In2SnTe2 [R-3m]
functional: r²SCAN+rVV10
ρ_calc: 6.46 g cm⁻³
decomposition energy (negative if stable): 75 meV/atom
atomization energy per atom: 3.03 eV per atom
density of states at the Fermi energy: 0.17 per eV per atom

CsAgPO4 [Cmme]
functional: hybrid DFT (HSE06)
calculated band gap Eg: 1.98 eV

CsBaCuF5 [C2/c]
functional: DFT (r2SCAN)
maximum on-site magnetic moment: 0.73 Bohr magnetons
volume magnetization μ0M: 0.00 T
energy of the lowest non-ferromagnetic order relative to the ferromagnetic state: -1 meV per magnetic atom

CrWCl6 [P-62m]
functional: r²SCAN+U+rVV10
ΔHf: -1.21 eV per atom